DFT results

BaPbHfNbO₆ (F4̄3m, #216) by PBEsol+DMFT → calculated band gap Eg 0.00 eV
Sc₂ZrS₃ (P6₃/mmc, #194), V_Sc⁰, 36 atoms/cell by HSE06 hybrid DFT → electronic DOS in a window of about ±0.4 eV centered on the Fermi energy 0.345 states/eV per atom